DFT results

An O atom (neighbours Ga at 1.84 Å (which has 4 O), Ga at 1.91 Å (5 O), In at 2.37 Å (5 O), In at 2.39 Å (6 O); 3.91 Å from the defect) at an O vacancy holding one H (charge -1; as H on metal; the missing O was bonded to 2 In, 1 Ga and 1 Zn; nearest metals In at 1.7 Å, Zn at 2.2 Å, Ga at 2.3 Å, In at 3.1 Å and Ga at 3.4 Å) in amorphous In-Ga-Zn oxide (In:Ga:Zn = 2:3:1) was studied in HSE06 ΔSCF on r2SCAN geometries (remark: not checked against measurements; a learned potential made the glass; it may ionize in a larger cell; metals trap two of the electrons, and in HSE06 such forms are almost never as stable as charge +1; without the cell's charged background, about 0.2 eV higher per unit of positive charge), where its O 1s BE shift vs. mean O BE of the defect-free film equals 0.36 eV. An O atom (bonded to 1 H at 0.97 Å and 2 In at 2.10 to 2.15 Å; bonded to the added H; 1.1 Å into the amorphous In3GaZn2O8 from the interface) at an O vacancy with added 2 H (charge +4; 2.3 Å into the amorphous In3GaZn2O8 from the interface) in a stack of amorphous Al2O3 on amorphous In3GaZn2O8 was studied in PBEsol ΔSCF on HSE06 geometries (remark: atoms' shifts narrowly missed their lab check; one small model of the interface; includes a wider rearrangement of the stack; an unsure alignment; the passivant doesn't stay bonded at the defect; the defect has rebonded away from its first site), where its E_B − ⟨E_B⟩ for O 1s (average taken inside the amorphous In3GaZn2O8 without the defect) equals 2.20 eV, its initial-state contribution to the O 1s core-level shift relative to the mean line position inside defect-free amorphous In3GaZn2O8 equals 1.48 eV and its core-hole screening part of the oxygen 1s XPS peak shift from the mean position inside the defect-free amorphous In3GaZn2O8 layer equals 0.72 eV. Within PBEsol ΔSCF on r2SCAN+rVV10 geometries, an O atom (in C4H12NO3Si; bonded to O and C; accepting an H bond from O) of the adsorbed product of the step O-SiH2(NEt2)* + O3 → O-SiH2(NEtCHMe-OOOH)* (earlier: SiH2(NEt2)2 binds at O-H and loses NEt2 as HNEt2) on α-cristobalite SiO2(101) with 4.9 single silanols per nm² (coverage 0.61 per nm²) (remark: not checked against measurements; the product may have lower forms; less sure, as electrons probably drifted into a level that the hole pulls down) is found to have an O 1s core-level shift with respect to O bound to another O in gaseous O3 of -2.71 eV. An O atom (neighbours Ga at 1.82 Å (which has 4 O), Ga at 1.88 Å (4 O), Zn at 2.03 Å (5 O); 3.13 Å from the defect) at an O vacancy (charge 0; the missing O was bonded to 2 Ga and 1 Zn; nearest metals Ga at 1.6 Å, Ga at 1.9 Å, Zn at 2.6 Å, Ga at 3.0 Å and Ga at 3.1 Å) in In-Ga-Zn oxide (amorphous, 1:2:1 metal atomic ratio) was studied in r2SCAN ΔSCF (remark: not checked against measurements; a learned potential made the glass), where its O 1s BE shift vs. mean O BE of the defect-free film equals 0.16 eV. Within HSE06 ΔSCF, an O atom (bonded to 1 H at 0.96 Å and 1 Ge at 1.73 Å with an angle of 117°; bonded to the added H; 2.0 Å into the amorphous GeO2 from the interface) at interstitial H (charge -1; 2.6 Å into the amorphous GeO2 from the interface) in a stack of GeO2 on Ge(001) (remark: atoms' shifts narrowly missed their lab check; one small model of the interface; atoms move off their sites; the H stays a proton, with its electrons on the stack's own atoms) is found to have an E_B − ⟨E_B⟩ for O 1s (average taken inside the amorphous GeO2 without the defect) of 0.28 eV. Within r2SCAN ΔSCF, interstitial W in monoclinic HfO2 in P21/c (charge 0, atom: O with 3 Hf at 2.13 to 2.17 Å and 1 W at 2.17 Å, 2.2 Å from the defect) (remark: such values missed their lab check; the ground state's spin is unsure) is found to have an O 1s BE shift referenced to the same crystallographic site in the pristine host of 0.49 eV, an O 1s BE shift referenced to the mean over O sites in the pristine host of 0.25 eV, an initial-state contribution to the O 1s core-level shift relative to the same site in the perfect crystal of 0.69 eV and a final-state term of the O 1s CLS (referenced to the equivalent site in the defect-free bulk) of -0.20 eV. Within PBEsol ΔSCF on HSE06 geometries, an O atom (bonded to 1 Si at 1.66 Å and 2 Hf at 2.01 to 2.36 Å; 5.2 Å from the defect's centre; 1.1 Å into the amorphous HfO2 from the interface) at an O vacancy with added H (charge +3; 0.9 Å into the amorphous HfO2 from the interface) in a stack of amorphous SiO2 capped with amorphous HfO2 (remark: atoms' shifts narrowly missed their lab check; one small model of the interface; includes a wider rearrangement of the stack; atoms move off their sites; the passivant doesn't stay bonded at the defect) is found to have a defect-induced shift in the O 1s binding energy of the same atom of 1.15 eV, an initial-state component of the O 1s CLS vs. the same atom in the defect-free cell of 1.25 eV and a final-state (screening) contribution to the O 1s binding energy shift relative to the same atom in the defect-free structure of -0.10 eV. Within PBEsol ΔSCF on r2SCAN+rVV10 geometries, an O atom (bonded to C; one of 5 alike) of intact adsorbed dicobalt hexacarbonyl tert-butylacetylene on clean a-InGaZnO4 slab (at a coverage of 0.86/nm²) (remark: not checked against measurements; one small patch, and a learned potential made the glass; less sure, as electrons probably drifted into a level that the hole pulls down) is found to have a core-level O 1s binding-energy shift (relative to O bonded to C in gaseous CCTBA) of -0.21 eV.